Zn solute at the Σ9(114)[1-10] STGB in fcc Rh (Rh substitutional site, 1.1 Å off the boundary plane, 1 solute/1.23 nm²) was studied in DFT-r2SCAN (remark: this method missed its lab check), where its ΔE_seg (bulk Rh substitutional reference, negative = exothermic segregation) equals -0.20 eV.